- Sr2RuH6 [Fm-3m]: DFT-HSE06 bulk elastic modulus 53 GPa
- Ta4Nb4CN3 [P3m1], Sb_Ta (site 2 of 4), 1 in 16: DFT-r2SCAN mean density of states in a window of roughly ±0.4 eV centred on E_F 0.426 states/eV per atom
- Fe6Pt2PdNi [P4mm]: DFT (LDA) mean density of states in a window of roughly ±0.4 eV centred on E_F 1.091 states/eV per atom, spin polarization near the Fermi level -43.31 %, largest local magnetic moment (spin contribution) 2.824 Bohr magnetons
- ZrP2O6F2 [P-3m1], freestanding sheet, 1 layer: r2SCAN+D3(BJ) formation enthalpy -2.9 eV/atom
- ordered Ta0.5Nb0.5Pt7 [P4/mmm]: DFT-PBEsol mean density of states in a window of roughly ±0.4 eV centred on E_F 0.886 states/eV per atom
- MoCo3Al2 [P4/mmm], In substituting for Al, 12.5% In: r2SCAN+rVV10 mean density of states in a window of roughly ±0.4 eV centred on E_F 0.547 states/eV per atom
- Li2UN2(11-20) surface [P-3m1], 6.9 Å film: DFT-PBEsol surface energy σ 1.3 J/m2
- MgAu5Cu4 [P4/mmm]: DFT-PBEsol lowest ω_opt(Γ) (< 0 if imaginary) 47.06 1/cm